compound  system  method  remark  net energy of relocating that N atom into the electrode [eV]
shorted metal-insulator-metal capacitor with RhAl(110) electrodes and a wurtzite AlN(0001) dielectric  8 cation planes thick, CsCl-type RhAl strained to fit the film, abrupt single-domain model, polarized from bottom to top, with one N moved from the film's outermost layer into the electrode at the bottom interface, one per 83 Å², neutral cell  PBEsol on r2SCAN+rVV10 geometries  not checked against measurements; the electrode is strained by up to 6.4%; an electrode reconstructed  2.47